With r²SCAN, we obtain for Au2 Bi1 In1 (space group P-6m2, no. 187) a near-Fermi-level density of states (DOS, window half-width ≈ 0.4 eV) of 0.340 states/eV per atom.